DFT results

[hybrid DFT (HSE06)] substitutional Hf on the W site in freestanding 2H-WSe2 monolayer: most stable charge with Fermi level in mid gap = -1 e, highest stable charge = 0.00 e, lowest stable charge = -2 e
[hybrid DFT (HSE06)] substitutional Si on the Mo site in freestanding 2H-MoS2 monolayer: most stable charge with Fermi level in mid gap = 0.00 e, highest stable charge = 1 e, lowest stable charge = -2 e